According to r²SCAN on r²SCAN+rVV10 geometries, one NH3 molecule in non-crystalline Si4O5N2 (lowest-energy site in one cell, centered 2.4 Å from the nearest atom of the pristine glass, shortest contact N–Si 2.04 Å) (remark: not checked against measurements; a learned potential made the glass) has an E(host + dissolved gas) − E(host) − E(free gas) of -0.59 eV. According to DFT-r2SCAN, an extra Mo atom in amorphous Ti42Si8N50 (relaxed from the largest voids, mean over sites) (remark: not checked against measurements; a learned potential made the glass) has a solution energy with respect to elemental bulk Mo of 0.85 eV. At the RPBE on r²SCAN geometries level, Ti-site Ag (Ag_Ti) in TiC in Fm-3m (remark: not checked against measurements) shows a solution energy of Ag relative to bulk Ag and bulk Ti of 7.37 eV. At the PBEsol on rescaled r²SCAN geometries level, interstitial H in WN in Pm-3m (most stable site, H next to 6 W, H taken from H2 gas) (remark: not checked against measurements) shows a solution energy without ZPE correction of -0.15 eV and a dissolution energy with r2SCAN zero-point correction of -0.14 eV. At the RPBE on r²SCAN geometries level, a Cu interstitial (Cu_i) in Zr in P6_3/mmc (remark: not checked against measurements) shows a Cu defect formation energy (reference: elemental bulk Cu) of 1.56 eV. According to DFT-r2SCAN, aluminum interstitial in amorphous Na2Si2O5 (charge q = +3, EF − E_VBM = Eg/2, mean of the per-cell minimum-energy sites) (remark: not checked against measurements; a learned potential made the glass) has a solution energy with respect to elemental bulk Al of -3.51 eV and a solution energy relative to an isolated Al atom of -7.10 eV. According to PBEsol on r²SCAN geometries, Al-site Cu (Cu_Al) in NiAl in Pm-3m (remark: not checked against measurements) has a solution energy of Cu relative to bulk Cu and bulk Al of 1.15 eV. At the PBEsol on r²SCAN geometries level, Ga on Sc's site in Al3Sc in Pm-3m (remark: not checked against measurements) shows a solution energy of Ga relative to bulk Ga and bulk Sc of 2.70 eV.